DFT results

[r2SCAN] Nb3Ir in Pm-3n: DOS within ~0.4 eV of EF = 0.697 states/eV per atom
[PBEsol+D3(BJ)] Ba5Sb4 in P21/c, S at the Sb position (7-fold site), 1 in 16 (remark: doubtful): calculated widest gap in the density of states around EF = 0.218 eV
[PBEsol] HP2-silicon disulfide, Cr at the Si position (site 2 of 3), 1 in 12: unit cell dimension a = 7.327 Å, cell parameter along the b axis = 7.492 Å, lattice parameter c = 14.84 Å, average distance from the dopant site to its 4 nearest neighbors = 2.178 Å, volumetric strain based on volume per atom = 0.415 %
[PBEsol] NiTeO4 in P21/c, S at the O position (next to 2 Ni and 1 Te), 1 in 24: M_tot per cell = 0.074 Bohr magnetons, maximum atom-resolved spin moment = 1.439 Bohr magnetons
[r2SCAN] Li2MnZrSe4 in P2/m, neutral Mn vacancy, 32-atom cell (remark: not the ground state): DOS within ~0.4 eV of EF = 0.155 states/eV per atom, DOS spin polarization near EF = 95.42 %, M_tot per cell = 13 Bohr magnetons, maximum atom-resolved spin moment = 4.268 Bohr magnetons
[BEEF-vdW] MgZn2O3 (010) in Cc, 14.5 Å film: electron affinity χ = 4.05 eV
[BEEF-vdW] Zr5RhZn4 (110) in P4/mmm, 9.4 Å film: work function = 4.16 eV
[PBEsol] Hf2PdAu3 (110) in P4mm, 9.9 Å film: specific surface energy = 1.56 J/m^2
[PBEsol] VRuCoGa in F-43m, (110) surface, 8.2 Å film: DOS within ~0.2 eV of EF = 0.680 states/eV per atom, maximum atom-resolved spin moment = 0.000 Bohr magnetons
[HSE06+D3(BJ)] Bi3SbS2Se4 in Pm (remark: doubtful: it includes the strain energy of another functional's geometry): mixing enthalpy with respect to R3m Sb2SSe2 and R3m Bi2SSe2 = 1.857 meV/atom
[PET-OMat-S (machine-learned potential)] MgTmSn (100) in I4/mmm, 4.4 Å film: specific surface energy = 1.00 J/m^2
[r2SCAN] BaCaLa2Rh in P2/m, Sc at the Ca position, 1 in 6: unit cell dimension a = 5.639 Å, cell parameter along the b axis = 5.640 Å, lattice parameter c = 5.978 Å, average distance from the dopant site to its 2 nearest neighbors = 2.785 Å, volumetric strain based on volume per atom = -1.537 %
[HSE06] CaYSc2Se4 in P2/m, Zr at the Ca position, 1 in 4: DOS within ~0.4 eV of EF = 0.395 states/eV per atom
[MACE-MPA-0 (machine-learned potential)] MoWRu4Ni4 in Amm2: enthalpy of formation = 0.14 eV per atom
[BLYP] Tl2AlGaSe4 in I-42m: enthalpy of formation = -0.73 eV per atom
[LDA] cubic antiperovskite Ca3SnO, As at the Sn position, 1 in 8 (remark: doubtful: it includes the strain energy of another functional's geometry): substitution energy E_sub = -0.34 eV